* hydroxyl-covered monoclinic HfO₂(001) with a bridging OH density of 7.6 × 10¹⁴ cm⁻², Mo atom (in ClMoO2; bonded to 2 O and Cl, and to 3 O of the surface) of the adsorbed product of the step O-H* + MoO2Cl2 → O-MoO2Cl* + HCl, coverage 0.95 per nm²: r2SCAN on r2SCAN+rVV10 geometries (remark: the product may have lower forms; less sure, as electrons probably drifted into a level that the hole pulls down) Bader charge of Mo (with the core hole, counting its charge) 2.37 e, adsorbate's gain of Bader electrons with the core hole (which overstates the charge transfer) 0.58
* (0001) face of ruthenium with 25% of its hcp hollows filled by oxygen in a 2×2 superstructure, surface O atom (bonded to 3 Ru, and to Mg of the adsorbate; 0.1 Å above the adsorbate-free surface's top heavy atom) beside intact adsorbed MgCp2, coverage 0.99 per nm²: RPBE ΔSCF on r2SCAN+rVV10 geometries (remark: its lab check passed, but had no case like this; partly dissociated, with a bond stretched by over 18%) core-level O 1s binding energy (from the Fermi level, calibrated to one measured line) 530.47 eV
* amorphous InGaZnO4, In atom (neighbours O at 2.05, 2.11, 2.15, 2.15 and 2.26 Å; nearest metal Zn at 3.02 Å; 3.24 Å from the defect) at interstitial H (charge 0; as H on metal; nearest metals Zn at 1.7 Å, Zn at 1.8 Å, In at 2.4 Å, Zn at 2.5 Å and In at 3.2 Å): r2SCAN (remark: a learned potential made the glass; this method's Ga and In couplings were 30 to 70% too small in two measured radicals; the isotropic part lacks core polarization; this form is never the stable one in HSE06) isotropic ¹¹⁵In hyperfine coupling -35.7 MHz, principal ¹¹⁵In hyperfine value (smallest in size) -34.4 MHz, principal ¹¹⁵In hyperfine value (middle in size) -35.2 MHz, principal ¹¹⁵In hyperfine value (largest in size) -37.6 MHz
* monoclinic ZrO₂ (space group P2₁/c), Cl_O, charge 0, spin 1/2, on the O site with 3 Zr at a mean 2.09 Å, about C1 symmetry, nucleus: Zr with 7 O at 2.03 to 2.32 Å, 4.02 Å from the atom with the most spin: r2SCAN on HSE06 geometries (remark: not checked against measurements) quadrupole coupling eQVzz/h of ⁹¹Zr -26.8 MHz
* SiH₄ adsorbed on the α-cristobalite SiO₂ (101) surface (4.9 single silanols nm⁻²), coverage 0.61 per nm², intact: RPA+rSE@PBEsol//r2SCAN+rVV10 (remark: not checked against measurements) adsorption energy (negative if bound) -0.20 eV
* amorphous Al2O3 with 7.2 OH per nm², Mo(CO)6 adsorbed on a full inhibitor layer of 1,2,4-triazole (bound by triazole + OH* → C2H2N3* + H2O; 2.7 per nm²), less one molecule per cell,, 1.11 nm² cell, gas at 10 Pa: transition-state theory on optB88-vdW//r2SCAN+rVV10 (remark: not checked against measurements; one patch of a glass that a learned potential made; the slab has a lower form; with estimated vibrations) log10 of the equilibrium fractional coverage by the intact molecule, ignoring reactions (250 °C) -6.1
* W substituting for one Rh atom in the first layer of the Rh(100) surface: rev-vdW-DF2 height of W above the clean surface's top atoms -0.05 Å, displacement of W from the lattice site 0.05 Å, distance from W to the nearest Rh 2.59 Å, Bader charge of W 0.90 e, largest displacement of a host atom 0.07 Å
* Nd-substituted wurtzite GaN (4.17% cation-site substitution), stress-free, one quasi-random Ga46Nd2N48 cell: r2SCAN+rVV10 volume per cation site 23.22 Å³, c/a ratio 1.625, mean internal parameter u 0.3773
* interstitial carbon impurity at the (113) twin interface in C54 TiSi₂, 2.79 solute atoms per nm², with a the shortest axis and c the longest: PBEsol + Landauer transport (remark: the same calculation in r2SCAN missed its lab check on pure metals' clean boundaries; may not be converged) specific resistance added to the clean boundary's 0.26 fΩ m², specific resistance 1.92 fΩ m², mean electron reflection probability 53.5 %, Landauer conductance per area 0.2790 ×10¹⁵ S/m²
* N_O in a-In₂O₃: DD-PBE0 (remark: a learned potential made the glass; not checked against measurements, and a related check on crystals missed; a single hole may be bound too weakly) standard deviation over sites of the transition level (+1/0) 0.41 eV, standard deviation over sites of the transition level (0/-1) 0.42 eV, standard deviation over sites of the transition level above valence band (+1/0) 0.43 eV, standard deviation over sites of the transition level above valence band (0/-1) 0.43 eV
* Cu (space group Fm3̄m), substitutional Se on the Cu site at the (111) extrinsic stacking fault: r2SCAN (remark: not checked against measurements) segregation energy (on the site nearest the fault plane, negative if bound) -0.161 eV
* dissociation of CO₂* into CO* and O* on N-terminated ε-TaN(101̄1): harmonic transition-state theory on optB88-vdW//rev-vdW-DF2 (remark: the same calculation in rev-vdW-DF2 missed its lab check on barriers) log10 of the forward rate constant in s⁻¹ (200 °C) 12.3, log10 of the forward rate constant in s⁻¹ (300 °C) 12.5, log10 of the forward rate constant in s⁻¹ (400 °C) 12.6, log10 of the backward rate constant in s⁻¹ (300 °C, per site at unit coverages) 3.6, log10 of the reaction probability per collision from the gas (300 °C) 0.0
* gas-phase reaction Ru(C2H5)Cp(CO) + HOSiH2OSiH2OH → RuH(OSiH2OSiH2OH)(C2H5)Cp(CO), second reactant: a molecular model of a pair of neighbouring silanols; surface modeled: silica: transition-state theory with Eckart tunneling on PBE0-D3(BJ)//ωB97X-D3(BJ) (remark: not checked against measurements; a proton relay through the neighboring OH wasn't searched, and can be far lower) log10 of the rate constant in cm³ molecule⁻¹ s⁻¹ (100 °C, high-pressure limit) -26.4, log10 of the rate constant in cm³ molecule⁻¹ s⁻¹ (200 °C, high-pressure limit) -24.4, log10 of the rate constant in cm³ molecule⁻¹ s⁻¹ (300 °C, high-pressure limit) -23.1, log10 of the rate constant in cm³ molecule⁻¹ s⁻¹ (400 °C, high-pressure limit) -22.1
* gaseous GaMe2(OtBu)⁺, doublet, cation of: (tert-butoxo)dimethylgallium: ωB97X-D3(BJ) zero-point energy 5.360 eV
* β-Si₃N₄, nearest-neighbor Mg_Si–O_N pair, charge +1, spin 1, on the N site with 3 Si at a mean 1.74 Å, about C1 symmetry, nucleus: Si with 4 N at 1.72 to 1.74 Å, 4.11 Å from the atom with the most spin, mean of 2 alike: HSE06 (remark: the isotropic part lacks core polarization) isotropic ²⁹Si hyperfine coupling a 13.7 MHz, axial ²⁹Si hyperfine coupling b (A∥ = a + 2b) 0.12 MHz
* gaseous GaMeCl, name: chloro(methyl)gallium: ωB97X-D3(BJ) Hirshfeld charge on the Ga atom 0.36 e, Hirshfeld charge on the methyl ligand -0.10 e, Hirshfeld charge on the Cl atom -0.26 e, Hirshfeld spin population on the Ga atom 0.69, Hirshfeld spin population on the methyl ligand 0.21, Hirshfeld spin population on the Cl atom 0.10
* InSb (space group F4̄3m), in tension along [110], other stresses relaxed: r2SCAN distance between the In-Sb neighbours that the load stretches most (at 25% tensile strain) 3.073 Å
* otherwise H-terminated Si(110), reaction I* + H* → HI(g) (recombinative desorption) at two top atoms that surface each other across a trough (Si-I and Si-H), 1.25 nm² cell: r2SCAN+rVV10 (remark: this method missed its lab check on barriers; no saddle was found) activation barrier 3.17 eV
* N in place of one Ir atom in the top plane of the Ir(100) surface, N relaxes off the site: r2SCAN+rVV10 on rescaled rev-vdW-DF2 geometries (remark: the same calculation in rev-vdW-DF2 missed its lab check on pure metals; the real surface reconstructs, unlike this one) substitution energy (N taken from gaseous NH3 minus 3/2 H2, Ir returned to solid Ir) 1.19 eV, segregation energy (from the like site 3.8 Å deep, negative if this site is favored) -3.75 eV
* F⁻-mediated splitting of SiF₃-OSiF₃ (SiO₂ model cluster) at its Si–O bond under aqueous conditions, 3 further explicit waters, etchant at 1 mol/L, associative path: r2SCAN-D4/SMD//B3LYP-D4 (remark: this method missed its lab check) Gibbs energy barrier at 25 °C (largest rise from the reactants or any minimum reached first) 34.1 kJ/mol, log10 of the Eyring rate per bond in s⁻¹ (25 °C, 1 mol/L of etchant) 6.8
* the gas-phase dissociative electron attachment e⁻ + GeCl3(dmae) → GeCl2(dmae)⁻ (rearranged) + Cl, dmae: 2-dimethylaminoethoxo: r2SCAN-D4//ωB97X-D3(BJ) (remark: not checked against measurements) thermochemical threshold energy at 0 K 0.57 eV
* single carbon atom per cell adsorbed on the (110) face of fluorite-phase CoSi₂, 120 Å² surface cell: PBEsol + Boltzmann transport (remark: the same calculation in r2SCAN missed its lab check on pure metals; the bare face reconstructs in this cell) diffuseness 1 - p of electron scattering (share of drift momentum lost, 0 if specular) 0.752, added resistivity times thickness per surface of a thick film (averaged over current directions) 12.75 μΩ cm nm, added resistivity times thickness per surface of a thick film (current along [1-10]) 12.92 μΩ cm nm, added resistivity times thickness per surface of a thick film (current along [001]) 12.59 μΩ cm nm, diffuse-scattering cross-section per defect 53.8 Å², rise in resistivity times thickness over the clean surface's, scaled to one defect per nm² 9.13 μΩ cm nm
* interstitial H near the interface of amorphous ZrO2 on amorphous SiO2, 1.3 Å into the amorphous SiO2 from interface 1, bonded to 1 O at charge +1, bonded to 1 Si at charge -1: TASK (remark: one site in one model; the H stays a proton, with its electrons on the stack's own atoms; its depth differs with its charge; the same calculation in HSE06 missed its lab check) effective correlation energy U (charge 0) -3.70 eV
* GaN, Nb_Ga: DD-RSH-CAM zero phonon line (hole capture at charge +1) 2.74 eV, relaxation energy (hole capture at charge +1) 0.68 eV, mean phonon energy (hole capture at charge +1) 85 meV, lower bound on the Huang Rhys factor (hole capture at charge +1) 8.0, classical barrier to nonradiative capture (hole capture at charge +1) 1.58 eV, emission peak if radiative (hole capture at charge +1) 2.07 eV
* Cu₂O(100) with 5.6 bridging OH/nm² (model of native copper oxide), reaction Ru(EtCp)2 → C14H17Ru* + H* (by C-H scission, and then H2O leaves to the gas; Ru(EtCp)2 = bis(ethylcyclopentadienyl)ruthenium) at a full inhibitor layer of ethanol (bound by EtOH + OH* → C2H5O* + H2O; 5.6 per nm²), less one molecule per cell,, 1.43 nm² cell, gas at 10 Pa: transition-state theory on HSE06-D3(BJ)//r2SCAN+rVV10 (remark: not checked against measurements; from a constrained structure, not a true saddle; the highest top is that of the by-product's leaving; with estimated vibrations) log10 of the net rate per site in s⁻¹, ignoring competing reactions (150 °C) -15.3, log10 of the net rate per site in s⁻¹, ignoring competing reactions (250 °C) -12.4, log10 of the net rate per site in s⁻¹, ignoring competing reactions (350 °C) -10.5
* the gas-phase dissociative electron attachment e⁻ + SiMe2(OiPr) → SiMe2⁻ + OiPr: CCSD(T)//ωB97X-D3(BJ) (remark: not checked against measurements) thermochemical threshold energy at 0 K 3.42 eV
* SiI adsorbed on Mo(321): RPBE//rev-vdW-DF2 (remark: the same calculation in rev-vdW-DF2 missed its lab check) formation energy (against SiH4(g), HI(g) and H2(g)) -1.78 eV
* Al₄Ca (space group I4/mmm), complex of one Ca atom on an Al site and one Al vacancy: r2SCAN (remark: this method missed its lab check on diffusion in compounds) migration barrier (in the basal plane) 1.48 eV, activation energy of diffusion, formation plus migration (in the basal plane, stoichiometric crystal at 300 °C) 3.60 eV, migration barrier counted from the lowest metastable state on its path (in the basal plane) 1.32 eV, migration barrier (along c) 2.37 eV, activation energy of diffusion, formation plus migration (along c, stoichiometric crystal at 300 °C) 4.49 eV
* AlN(10-10), with one NH2 on each top Al and one H on each top N, band of the wag of NH2 bonded to Al (one mode per cell) at the reacting site after the step N-H* + Hf(NMe2)4 → N-Hf(NMe2)3* + HNMe2, 0.9 nm² cell: r2SCAN+rVV10 (remark: not checked against measurements; noisy force constants; the product may have lower forms; less sure, as it couples to atoms that were held) infrared intensity (per cell, field normal to the surface) 1.1 km/mol
* gaseous YH⁺, doublet, cation of: yttrium monohydride: ωB97X-D3(BJ) Y-H distance 1.866 Å
* orthorhombic Hf₀.₅Zr₀.₅O₂ film between (001)-oriented tungsten electrodes, with 6.0 extra oxygen atoms per square nanometer, added O atom (bonded to 4 W at 1.95 to 2.12 Å; in the electrode's outer plane that the polarization points away from) at interstitial O (in the electrode's outer plane that the polarization points away from) in a stack: LAK ΔSCF on r2SCAN geometries (remark: atoms' shifts narrowly missed their lab check; one small model of the interface; the stack has a lower, rebuilt form; the oxide's binding energies are probably too high) core-level O 1s binding energy (from the Fermi level, calibrated to one measured line) 532.00 eV
* wurtzite AlN with Ca on 8.33% of the cation sites and Zr on 8.33% of the cation sites, (0001) film at +3% biaxial strain, one quasi-random Al40Ca4Zr4N48 cell: r2SCAN (remark: not checked against measurements) longitudinal sound speed along c at open circuit 9.03 km/s